First-principles data

Task: estimate the r2SCAN+rVV10 on rev-vdW-DF2 geometries result for an ordered monolayer of the thiol C4H10S (R-SH → RS* + ½ H2, R = butyl) on bare Co(0001) (5.44 molecules per nm², 2 per cell) (remark: not checked against measurements; uncertain by about 0.2 μB).
Answer: m_spin(coated FM slab) − m_spin(uncoated FM slab) 0.1 μB per molecule